Mg14InSn in P4/mmm by r2SCAN+SOC -> density of states N(E) averaged over approximately EF ± 0.4 eV 0.378 states/eV per atom
ZrNiAuAl(10-10) surface in P-3m1, film thickness 7.4 Å by r2SCAN meta-GGA -> surface energy 2.13 J m-2